Within VASP (PBEsol, Makov-Payne), Se in Al48N48 at +1.25% strain is found to have a depth of the (+/−) level of -0.208 eV and a vertical ionization energy of the defect of 0.521 eV.

Ca2H3Br in P-3m1 was studied in r²SCAN, where its crystallographic density Dx equals 3.01 g cm⁻³, its E_hull (compound itself excluded from the hull) equals 14 meV atom⁻¹ and its cohesive energy equals 3.17 eV/atom.